Calculated properties

Formula  Symmetry  System  Method  Result
monoclinic BaO10Si3Y2  P21/m, No. 11  -  DFT-r2SCAN  Si a-axis RMS displacement at 298 K 0.068 Å; rms displacement of Si along the b axis at 298 K 0.074 Å; rms thermal displacement of Si atoms parallel to c at 298 K 0.067 Å; O a-axis RMS displacement at 298 K 0.092 Å; rms displacement of O along the b axis at 298 K 0.097 Å; rms thermal displacement of O atoms parallel to c at 298 K 0.093 Å
monoclinic InNa3O8P2  C2/m, No. 12  p-type carriers  r2SCAN + spin-orbit coupling  (S²σ/τ)_max at room temperature subject to abs(S) ≥ 100 μV/K 7.1 ×10¹⁰ W/(m K² s)
tetragonal Cu2MgSiTe4  I-42m, No. 121  p-type carriers  HSE06 + spin-orbit coupling  Seebeck coefficient at room temperature and a carrier concentration of 1e+18 cm⁻³ 448 μV K⁻¹; Seebeck coefficient at room temperature and a carrier concentration of 1e+19 cm⁻³ 256 μV K⁻¹; Seebeck coefficient at room temperature and a carrier concentration of 1e+20 cm⁻³ 98 μV K⁻¹; Seebeck coefficient at room temperature and a carrier concentration of 1e+21 cm⁻³ 33 μV K⁻¹
orthorhombic GaInO5Sr2  Cmc21, No. 36  conduction electrons  HSE06 + spin-orbit coupling  Seebeck coefficient at room temperature and a carrier concentration of 1e+18 cm⁻³ -350 μV K⁻¹; Seebeck coefficient at room temperature and a carrier concentration of 1e+19 cm⁻³ -166 μV K⁻¹; Seebeck coefficient at room temperature and a carrier concentration of 1e+20 cm⁻³ -46 μV K⁻¹